First-principles data

Ga<sub>3</sub>AlB<sub>4</sub>N<sub>8</sub> in No. 156 was studied in DFT (r2SCAN), where its lattice constant a equals 2.873 Å and its lattice constant c equals 19.02 Å.
the CsPdO<sub>6</sub>I (11-20) surface in No. 149 (10.3 Å thick film) was studied in r2SCAN+D3(BJ)-ATM, where its electron affinity equals 5.60 eV.
V<sub>Ni</sub> (q = 0) (site 3 of 3) in FeNi<sub>7</sub> in No. 123 (periodic cell with 32 atoms) was studied in DFT-PBEsol, where its density of states within about 0.4 eV of the Fermi level equals 1.190 states/eV per atom, its spin polarisation near the Fermi level equals -54.97 %, its net spin moment of the cell equals 27.48 μB and its largest spin moment on one atom equals 2.840 μB.
Ca<sub>2</sub>PtAl<sub>3</sub> in No. 194 was studied in r2SCAN+SOC, where its density of states within about 0.4 eV of the Fermi level equals 0.327 states/eV per atom.
Zn<sub>Sb</sub> (q = 0) in SrZn<sub>3</sub>Sb<sub>3</sub> in No. 148 (periodic cell with 28 atoms) was studied in DFT-PBEsol, where its density of states within about 0.4 eV of the Fermi level equals 0.305 states/eV per atom.
Ge7SSe5Te in Cm was studied in hybrid DFT (HSE06), where its calculated widest gap near the Fermi level equals 0.392 eV and its calculated gap between filled and empty levels equals 0.392 eV.
CaNi<sub>2</sub>P<sub>4</sub> in No. 70 was studied in DFT-PBEsol, where its lowest optical phonon at the zone centre (negative if imaginary) equals 77.12 cm⁻¹.
Within DFT-PBEsol, Ga<sub>2</sub>Al<sub>6</sub>N<sub>4</sub>Sb<sub>3</sub>As in No. 8 is found to have a mean distance from Sb to its 5 nearest neighbours of 2.790 Å and a mean distance from As to its 5 nearest neighbours of 2.687 Å.
Within DFT (LDA), AgAuInBSe<sub>4</sub> in No. 82 (remark: doubtful: it includes the strain energy of another functional's geometry) is found to have an energy of mixing from Ag2InBSe4 and Au2InBSe4 in the I-4 structure of -8.682 meV/atom.
Within DFT (LDA), the Ir<sub>2</sub>CoPt (110) surface in No. 99 (7.6 Å thick film) (remark: doubtful: it includes the strain energy of another functional's geometry) is found to have a surface energy of 3.15 J/m².
Within MS2, O<sub>i</sub> (q = 0) in Mg<sub>14</sub>NbGa in No. 187 (periodic cell with 32 atoms) is found to have a density of states within about 0.4 eV of the Fermi level of 0.424 states/eV per atom.
the CaAg<sub>2</sub>TeSe<sub>4</sub> (110) surface in No. 74 (8.5 Å thick film) was studied in r2SCAN+rVV10 (remark: doubtful: it includes the strain energy of another functional's geometry), where its surface energy equals 0.42 J/m².
The (11-20) surface of Ag4Al3 in R-3m (5.8 Å film) was studied in DFT-PBEsol (remark: doubtful), where its density of states within about 0.2 eV of the Fermi level equals 0.310 states/eV per atom.
Within DFT (r2SCAN), BaPdGe<sub>3</sub> in No. 107 is found to have a density of states within about 0.2 eV of the Fermi level of 0.366 states/eV per atom.
Cs2K2Zn4Sb3P in Cm was studied in DFT (r2SCAN), where its density equals 4.332 g/cm³, its mean distance to the nearest neighbour equals 2.907 Å, its lattice constant a equals 23.79 Å, its lattice constant b equals 4.435 Å, its lattice constant c equals 7.690 Å and its β of the conventional cell equals 108.8 °.
Within DFT (r2SCAN), V<sub>As</sub> (q = 0) in In<sub>4</sub>AsSb<sub>3</sub> in No. 121 (periodic cell with 32 atoms) is found to have a mean outward shift of the defect site's first shell of neighbours of -0.281 Å and a largest shift of a host atom of 0.291 Å.